Task: estimate the r2SCAN+rVV10 result for Y–Ti co-doped polar o-phase Hf0.5Zr0.5O2 (Pca2_1) with Y on 12.5% and Ti on 6.25% of cation sites, compensated by vacancies on 3.12% of O sites (stress-free, one quasi-random Hf13Zr13Y4Ti2O62 cell).
Answer: one third of the trace of the static dielectric tensor at fixed strain 24.7, ε11^S (static, a = long axis) 21.3, εb at fixed strain (static) 25.2 and static dielectric constant along the polar c axis at fixed strain 27.5